Computed values

DFT-r2SCAN run on wurtz-kesterite copper zinc silicon sulfide finished: ΔHf = -0.68 eV/atom